DFT results

With r2SCAN shifted to the HSE06 gap, we obtain for KCaSiO3(OH) (P21) a refractive index for 589 nm light polarised at an angle of 21° to the a-axis of 1.62, an index of refraction along b at a wavelength of 589 nm of 1.63 and a n(589 nm) at 50° from c of 1.64. Calculations on monoclinic Br6Ge2Mg (No. 12) with r2SCAN+rVV10 shifted to the HSE06 gap yield a refractive index for 589 nm light polarised at an angle of 32° to the a-axis of 2.29, an index of refraction along b at a wavelength of 589 nm of 2.39 and a n(589 nm) at 44° from c of 2.40. Calculations on gratonite As4Pb9S15 with r2SCAN+rVV10 shifted to the HSE06 gap yield a refractive index perpendicular to the c axis at 589 nm of 3.50 and a RI at 589 nm (along c) of 3.54. Calculations on monoclinic Ag2F8PbSi (No. 10) with r2SCAN shifted to the HSE06 gap yield a n(589 nm) at 23° from c of 1.63, an index of refraction along b at a wavelength of 589 nm of 1.63 and a refractive index for 589 nm light polarised at an angle of 31° to the a-axis of 1.67. Calculations on monoclinic caesium hexachloroniobate(V) (CsNbCl6) (No. 15) with r2SCAN+rVV10 shifted to the HSE06 gap yield a refractive index approximately perpendicular to (001) at a wavelength of 589 nm of 2.11, an index of refraction along b at a wavelength of 589 nm of 2.13 and a refractive index for 589 nm light polarised at an angle of 5° to the a-axis of 2.14. With r2SCAN+U shifted to the HSE06 gap, we obtain for tetragonal CoMg30O32V (No. 123) a refractive index perpendicular to the c axis at 589 nm of 1.72 and a RI at 589 nm (along c) of 1.82. With r2SCAN+rVV10 shifted to the HSE06 gap, we obtain for tetragonal Ba4OP3Rb (No. 140) a refractive index perpendicular to the c axis at 589 nm of 2.94 and a RI at 589 nm (along c) of 2.83. Calculations on monoclinic F5LuPb (No. 15) with r2SCAN shifted to the HSE06 gap + SOC yield a refractive index for 589 nm light polarised at an angle of 41° to the a-axis of 1.75, an index of refraction along b at a wavelength of 589 nm of 1.76 and a n(589 nm) at 44° from c of 1.77. Calculations on monoclinic HfNO3Ta (No. 4) with r2SCAN shifted to the HSE06 gap yield a n(589 nm) at 20° from c of 2.37, a refractive index for 589 nm light polarised at an angle of 11° to the a-axis of 2.42 and an index of refraction along b at a wavelength of 589 nm of 2.49. Calculations on monoclinic LiO5PZr (No. 15) with r2SCAN shifted to the HSE06 gap yield a n(589 nm) for E ⊥ bc of 1.68, an index of refraction along b at a wavelength of 589 nm of 1.72 and a RI at 589 nm (along c) of 1.83. With r2SCAN shifted to the HSE06 gap, we obtain for monoclinic CaF5Sb (No. 14) a refractive index at 589 nm normal to the ab plane of 1.59, a refractive index at 589 nm for light polarized along a of 1.65 and an index of refraction along b at a wavelength of 589 nm of 1.66. With r2SCAN+rVV10 shifted to the HSE06 gap, we obtain for monoclinic AsClSe (No. 14) a refractive index for 589 nm light polarised at an angle of 5° to the a-axis of 2.58, a refractive index approximately perpendicular to (001) at a wavelength of 589 nm of 2.82 and an index of refraction along b at a wavelength of 589 nm of 2.99. With r2SCAN+rVV10 shifted to the HSE06 gap, we obtain for monoclinic C8H12CdN10O2 (No. 9) a refractive index for 589 nm light polarised at an angle of 11° to the a-axis of 1.55, an index of refraction along b at a wavelength of 589 nm of 1.73 and a n(589 nm) at 33° from c of 1.78. Calculations on Sr2CoIrO6 (P-1) with r2SCAN+U shifted to the HSE06 gap yield a n(589 nm) at 31° from c of 2.77, a refractive index for 589 nm light polarised at an angle of 6° to the a-axis of 2.50 and a n(589 nm) at 30° from the b axis of 2.59. With r2SCAN shifted to the HSE06 gap, we obtain for rhombohedral Eu6O12Po (No. 148) a refractive index perpendicular to the c axis at 589 nm of 2.46 and a RI at 589 nm (along c) of 2.47. Calculations on triclinic C17H15NO4S (No. 2) with r2SCAN+rVV10 shifted to the HSE06 gap yield a n(589 nm) at 20° from c of 1.72, a refractive index for 589 nm light polarised at an angle of 35° to the a-axis of 1.81 and a n(589 nm) at 55° from the b axis of 1.98. Calculations on monoclinic C10H18Cl2O2 (No. 4) with r2SCAN+rVV10 shifted to the HSE06 gap yield an index of refraction along b at a wavelength of 589 nm of 1.62, a refractive index for 589 nm light polarised at an angle of 42° to the a-axis of 1.63 and a n(589 nm) at 45° from c of 1.66. With r2SCAN+rVV10 shifted to the HSE06 gap, we obtain for trigonal HoI6RbSn (No. 149) a refractive index perpendicular to the c axis at 589 nm of 2.26 and a RI at 589 nm (along c) of 2.16. Calculations on monoclinic BGaH3NaO10P2 (No. 15) with r2SCAN shifted to the HSE06 gap yield a n(589 nm) at 49° from c of 1.59, an index of refraction along b at a wavelength of 589 nm of 1.61 and a refractive index for 589 nm light polarised at an angle of 22° to the a-axis of 1.64. Calculations on monoclinic AgAuS (No. 11) with r2SCAN+rVV10 shifted to the HSE06 gap yield a principal refractive index at 589 nm (axis close to the bc-plane normal) of 2.99, a n(589 nm) at 4° from c of 3.64 and an index of refraction along b at a wavelength of 589 nm of 4.00. With r2SCAN shifted to the HSE06 gap, we obtain for monoclinic Li4MgO6Po (No. 5) a n(589 nm) at 32° from c of 1.94, an index of refraction along b at a wavelength of 589 nm of 1.97 and a refractive index for 589 nm light polarised at an angle of 12° to the a-axis of 1.98. With r2SCAN+U shifted to the HSE06 gap, we obtain for trigonal Ba3Fe2NpO9 (No. 164) a refractive index perpendicular to the c axis at 589 nm of 2.29 and a RI at 589 nm (along c) of 2.28. With r2SCAN+rVV10 shifted to the HSE06 gap, we obtain for orthorhombic CoCs2Pd2Se4 (No. 69) a refractive index at 589 nm for light polarized along a of 3.47, an index of refraction along b at a wavelength of 589 nm of 3.25 and a RI at 589 nm (along c) of 2.85. Calculations on monoclinic diammonium squarate ((NH4)2C4O4) (No. 12) with r2SCAN+rVV10 shifted to the HSE06 gap yield a n(589 nm) at 34° from c of 1.44, an index of refraction along b at a wavelength of 589 nm of 1.68 and a refractive index for 589 nm light polarised at an angle of 14° to the a-axis of 1.85. With r2SCAN+U shifted to the HSE06 gap, we obtain for inverse spinel nickel gallium oxide (No. 74) a refractive index at 589 nm for light polarized along a of 1.95, an index of refraction along b at a wavelength of 589 nm of 1.98 and a RI at 589 nm (along c) of 1.97. With r2SCAN shifted to the HSE06 gap + SOC, we obtain for YPoI (Pmmn) a refractive index at 589 nm for light polarized along a of 3.47, an index of refraction along b at a wavelength of 589 nm of 4.04 and a RI at 589 nm (along c) of 2.86. With r2SCAN+rVV10 shifted to the HSE06 gap, we obtain for triclinic pyridine iodine monochloride (C5H5NICl) (No. 2) a refractive index for 589 nm light polarised at an angle of 49° to the a-axis of 1.73, a n(589 nm) at 47° from the b axis of 2.03 and a n(589 nm) at 44° from the b axis of 2.19. With r2SCAN+rVV10 shifted to the HSE06 gap, we obtain for SrScInCl6 (P-31c) a refractive index perpendicular to the c axis at 589 nm of 1.88 and a RI at 589 nm (along c) of 1.86. With r2SCAN shifted to the HSE06 gap + SOC, we obtain for Li2BeI4 (I-42m) a refractive index perpendicular to the c axis at 589 nm of 1.92 and a RI at 589 nm (along c) of 1.91. With r2SCAN+rVV10 shifted to the HSE06 gap, we obtain for rhombohedral Ag2Cl6NaPu (No. 148) a refractive index perpendicular to the c axis at 589 nm of 1.77 and a RI at 589 nm (along c) of 1.80. With r2SCAN shifted to the HSE06 gap, we obtain for orthorhombic AgSScSe2Sr (No. 63) a refractive index at 589 nm for light polarized along a of 3.01, an index of refraction along b at a wavelength of 589 nm of 2.84 and a RI at 589 nm (along c) of 2.88. With r2SCAN shifted to the HSE06 gap + SOC, we obtain for Ag2PbSeS (I4cm) a refractive index perpendicular to the c axis at 589 nm of 4.26 and a RI at 589 nm (along c) of 3.80.